Q: What does DFT (PBE) give for trigonal H₃Ru₈ (P3̄m1) (treated as non-magnetic)?
A: The formation enthalpy is 0.1 eV per atom.

Q: What does HSE06 hybrid DFT give for orthorhombic K₂MnS₂ (Ibam)?
A: The calculated band gap is 3.6 eV.

Task: estimate the G0W0 with spin-orbit coupling result for monoclinic BiNaO₈S₂ (C2/m).
Answer: calculated band gap 5.6 eV

Task: estimate the r2SCAN meta-GGA result for orthorhombic CNUW (Pnma).
Answer: D_calc 15.01 g/cc, ΔE vs. competing phases 22 meV/atom, cohesive energy (E_coh) 7.29 eV per atom and density of states at the Fermi level 0.35 per eV per atom

Q: What does PBEsol+DMFT at 600 K with a fixed double counting give for tetragonal As₂Fe₄Ti (P4₂/mnm) (double counting: fixed, kelvin: 600)?
A: The magnetic-ion contribution to the states at the poorer edge of the DMFT gap (0 if there is no gap or a wide band sets it) is 0.0 %.

Q: What does PBEsol+DMFT at 600 K with a fixed double counting give for orthorhombic AsMnNi (Pnma) (double counting: fixed, kelvin: 600)?
A: The magnetic-ion contribution to the states at the poorer edge of the DMFT gap (0 if there is no gap or a wide band sets it) is 0.0 %.

Task: estimate the r2SCAN meta-GGA result for rhombohedral B₆Ce₅Fe₂ (R3̄m).
Answer: formation enthalpy -0.4 eV per atom

Task: estimate the DFT (PBE) result for orthorhombic CNbSeTi (Pnma).
Answer: modulus of elasticity in shear 107 GPa and tensile modulus 267 GPa

Q: What does LDA against the same mixture give for cubic Au₃La₃Sb₄ (I4̄3d) (compare: mixture)?
A: The energy above the competing phase assemblage in the local-density approximation is -73 meV/atom.

Q: What does r2SCAN meta-GGA give for hexagonal Co₉Fe₂Gd₃Ni₄ (P6/mmm)?
A: The formation enthalpy is -0.1 eV per atom.

Q: What does r2SCAN+rVV10 give for tetragonal LiMgN (P4₂/mmc)?
A: The D_calc is 2.45 g/cc and the cohesive energy (E_coh) is 3.48 eV per atom.
Measurements on LiMgN (antifluorite type) find a density of 2.41 g/cm³.

Q: What does HSE06 hybrid DFT give for tetragonal MnMoO₄ (I4₁/a)?
A: The formation enthalpy is -2.0 eV per atom.
Experiment gives MnMoO4 (C2/m) a formation enthalpy of -284.8 kcal/mol (298 K, solution calorimetry).

Task: estimate the r2SCAN meta-GGA result for hexagonal CuRbS (P6₃/mmc).
Answer: D_calc 4.30 g/cc, ΔE vs. competing phases 74 meV/atom and cohesive energy (E_coh) 3.34 eV per atom

Q: What does r2SCAN+U give for tetragonal CoF₄Li (I4₁md)?
A: The maximal altermagnetic spin-splitting energy is 0.27 eV, the mean altermagnetic band splitting is 0.061 eV and the stabilization energy of the best altermagnetic state over the best non-altermagnetic state is 13.1 meV per magnetic atom.

Q: What does r2SCAN+rVV10 give for orthorhombic Ba₂GdKSe₄ (Cmcm)?
A: The D_calc is 4.91 g/cc, the ΔE vs. competing phases is 91 meV/atom and the cohesive energy (E_coh) is 4.68 eV per atom.

Task: estimate the HSE06 hybrid DFT result for KMnFeSe3 (C2221).
Answer: calculated minimum direct band gap 1.79 eV

Task: estimate the r2SCAN meta-GGA result for trigonal Bi₄Cd₄La (P3̄m1).
Answer: formation enthalpy -0.2 eV per atom

Task: estimate the DFT (PBE) result for rhombohedral Cl₆CrCu₂K (R3̄).
Answer: net spin moment 0.0 μB/atom

Q: What does r2SCAN+rVV10 give for monoclinic Cl₇MnW (C2/m)?
A: The net spin moment is 0.0 μB/atom.

Task: estimate the DFT (PBE) result for TlSe-type In₀.₅Ga₀.₅Te (I4/mcm) (compare: elements).
Answer: PBE band gap 0.00 eV

Q: What does r2SCAN meta-GGA give for monoclinic CoFeSe₄ (P2/m)?
A: The D_calc is 7.03 g/cc, the cohesive energy (E_coh) is 3.55 eV per atom and the density of states at the Fermi level is 0.26 per eV per atom.

Task: estimate the r2SCAN meta-GGA result for orthorhombic AgCrS₄Sn (Imma).
Answer: calculated band gap 0.9 eV

Task: estimate the r2SCAN+rVV10 result for monoclinic K₄S₁₀Sn₂Zr₃ (C2).
Answer: formation enthalpy -1.5 eV per atom

Q: What does r2SCAN meta-GGA give for MnCoB (Pmma)?
A: The D_calc is 7.20 g/cc, the cohesive energy (E_coh) is 4.99 eV per atom and the density of states at the Fermi level is 0.275 per eV per atom.

Task: estimate the r2SCAN+rVV10 result for half-Heusler CdLiP.
Answer: formation enthalpy -0.6 eV per atom

Task: estimate the r2SCAN meta-GGA result for orthorhombic Co₂HHfP (Cmcm).
Answer: cell volume per atom 11 Å³ per atom

Q: What does HSE06 hybrid DFT give for tetragonal CrF₄Na (P4̄2₁m)?
A: The calculated minimum direct band gap is 5.47 eV.

Q: What does HSEsol give for rhombohedral AuNa₃Se₂ (R3̄c)?
A: The calculated minimum direct band gap is 3.50 eV, the D_calc is 4.60 g/cc and the ΔE vs. competing phases is -28 meV/atom.

Task: estimate the derived from r2SCAN and from the RPA on formation and cohesion (on PBEsol's orbitals) result for rock salt AsLa.
Answer: RPA correction to the DFT formation energy 0.18 eV per atom

Task: estimate the r2SCAN+D3 result for monoclinic F₁₂LuSb₃ (Cm) (gap: HSE06, wavelength: 589, thickness: 500).
Answer: calculated Kane energy at the minimum direct band gap 1.07 eV

Task: estimate the DFT (PBE) result for cubic H₆MnNaTi (F4̄3m).
Answer: D_calc 3.42 g/cc, ΔE vs. competing phases 54 meV/atom and cohesive energy (E_coh) 2.82 eV per atom

Q: What does r2SCAN meta-GGA give for trigonal AlB₂LiNa₂O₆ (P3̄m1)?
A: The net spin moment is 0.0 μB/atom.